DFT results

NbMoN(100) surface in P4/nmm, t$_{film}$ = 7.7 Å by PET-OMat-S (machine-learned potential) → surface energy 2.61 J m⁻²